Calculated properties

FeCrVSi (space group F-43m); DFT-r2SCAN (remark: doubtful); total magnetic moment per atom 0.25 μB/atom
Au$_{2}$Ti (101) (space group I4/mmm), 15.8 Å thin film; SOGGA; total magnetic moment per atom 0.13 μB/atom
CoRh (10-10) (space group P-3m1), 11.3 Å thin film; DFT-PBEsol; total magnetic moment per atom 0.88 μB/atom
Mn$_{2}$GeI$_{6}$ (space group P-31m), ultrathin sheet, 2-layer stack; DFT-r2SCAN (remark: not the ground state); total magnetic moment per atom 1.11 μB/atom